DFT results

Os(0001) in contact with MgO(001) / r2SCAN+rVV10 with HSE06 band edges / electron barrier: 4.54 eV
tetragonal ThOS(001) with a hexagonal Cr2AlC(0001) overlayer / r2SCAN+rVV10 with HSE06 band edges (remark: this method failed a lab check: a barrier's change between two metals on one substrate) / electron barrier: -0.172 eV / hole barrier: 2.02 eV
Pd(111) contact to 1L-GaSe / r2SCAN+rVV10 with HSE06 band edges (remark: this method failed a lab check: a barrier's change between two contacts, against spectra) / electron barrier: 1.22 eV / hole barrier: 1.77 eV
P63/mmc La(0001) on I-42d AgAlTe2(101) / r2SCAN+rVV10 with HSE06 band edges (remark: this method failed a lab check: a barrier's change between two metals on one substrate) / electron barrier: 0.592 eV / hole barrier: 1.37 eV
P4/mmm FePt(001) on F-43m BeTe(110) / r2SCAN+rVV10 with HSE06 band edges (remark: this method failed a lab check: a barrier's change between two metals on one substrate) / electron barrier: 1.35 eV / hole barrier: 1.03 eV
I41md TaP(001) on P42/mnm Bi2MgO6(110) / r2SCAN+rVV10 with HSE06 band edges (remark: this method failed a lab check: a barrier's change between two metals on one substrate) / electron barrier: -1.18 eV / hole barrier: 2.25 eV
tetragonal PdS(100) with a tetragonal Ti5Si4(001) overlayer / r2SCAN+rVV10 with HSE06 band edges (remark: this method failed a lab check: a barrier's change between two metals on one substrate) / electron barrier: -0.212 eV / hole barrier: 1.09 eV
a-Al0.8B0.2O0.91N0.39 on a GaN substrate / r2SCAN with hybrid band edges (remark: a learned potential made the glass; this method failed a lab check: barrier for electrons) / electron barrier: 2.65 eV
R-3m PtCoO2(0001) on Pnma CaZrO3(010) / r2SCAN+rVV10 with HSE06 band edges (remark: this method failed a lab check: a barrier's change between two metals on one substrate) / electron barrier: 2.63 eV / hole barrier: 3.00 eV
tetragonal Li2CN2(213) with a cubic AuZn(110) overlayer / r2SCAN+rVV10 with HSE06 band edges (remark: this method failed a lab check: a barrier's change between two metals on one substrate) / electron barrier: 2.78 eV / hole barrier: 2.14 eV
Sr on AlP(001) / r2SCAN with HSE06 band edges (remark: this method failed a lab check: a barrier's change between two contacts on one III–V crystal; this method failed a lab check: a barrier's change between two nitrides or other such compounds on Si or Ge) / electron barrier: 0.310 eV / hole barrier: 1.95 eV
MnSi on Ge(110) / r2SCAN with HSE06 band edges / electron barrier: 0.568 eV / hole barrier: 0.0850 eV
Ge(110) covered by ZrGe2 / r2SCAN with HSE06 band edges / electron barrier: 0.590 eV / hole barrier: 0.0625 eV
hexagonal MoSe2(0001) with a cubic Cu(111) overlayer / r2SCAN+rVV10 with HSE06 band edges (remark: this method failed a lab check: a barrier's change between two metals on one substrate) / electron barrier: 0.485 eV / hole barrier: 0.917 eV
trigonal MgBr2(0001) with a hexagonal Ti2AlC(0001) overlayer / r2SCAN+rVV10 with HSE06 band edges (remark: this method failed a lab check: a barrier's change between two metals on one substrate) / electron barrier: 1.46 eV / hole barrier: 4.00 eV
tetragonal BaHI(001) with a cubic FeNi3(100) overlayer / r2SCAN+rVV10 with HSE06 band edges (remark: this method failed a lab check: a barrier's change between two metals on one substrate) / electron barrier: 1.21 eV / hole barrier: 2.29 eV
tetragonal Sr3Ti2O7(001) with a cubic Pt(100) overlayer / r2SCAN+rVV10 with HSE06 band edges (remark: this method failed a lab check: a barrier's change between two metals on one substrate) / electron barrier: 0.599 eV / hole barrier: 2.85 eV
cubic SrZrO3(100) with a cubic Ac(110) overlayer, lattice match 4 / r2SCAN+rVV10 with HSE06 band edges (remark: this method failed a lab check: a barrier's change between two metals on one substrate) / electron barrier: 0.427 eV / hole barrier: 4.42 eV
cubic CuCl(110) with a hexagonal HfB2(10-11) overlayer / r2SCAN+rVV10 with HSE06 band edges (remark: this method failed a lab check: a barrier's change between two metals on one substrate) / electron barrier: 0.984 eV / hole barrier: 1.38 eV
Bi(01-12) contact to 1L-PtSe2 / r2SCAN+rVV10 with HSE06 band edges (remark: this method failed a lab check: a barrier's change between two contacts, against spectra) / electron barrier: 0.633 eV / hole barrier: 1.11 eV
rhombohedral La2GeI2(0001) with a hexagonal Zn(0001) overlayer / r2SCAN+rVV10 with HSE06 band edges (remark: this method failed a lab check: a barrier's change between two metals on one substrate) / electron barrier: -0.00713 eV / hole barrier: 0.643 eV
tetragonal AgInS2(101) with a cubic NdZn(110) overlayer / r2SCAN+rVV10 with HSE06 band edges (remark: this method failed a lab check: a barrier's change between two metals on one substrate; 4f levels left out) / electron barrier: -0.00414 eV / hole barrier: 1.46 eV
CoSi2(111) contact to 1L-ZrSe2 / r2SCAN+rVV10 with HSE06 band edges (remark: this method failed a lab check: a barrier's change between two contacts, against spectra) / electron barrier: 0.304 eV / hole barrier: 0.739 eV
InAlP2(110) covered by Bi / r2SCAN with HSE06 band edges (remark: this method failed a lab check: a barrier's change between two contacts on one III–V crystal; this method failed a lab check: a barrier's change between two nitrides or other such compounds on Si or Ge) / electron barrier: 1.21 eV / hole barrier: 1.03 eV